r2SCAN predicts that the (11-20) surface of LiLa2TaO6 (space group R-3) (8.5 Å film) (remark: doubtful: the cells may differ in a second way, such as a distortion that only some of them made, so their differences needn't come from the stated change) has an electron affinity of 2.4 eV.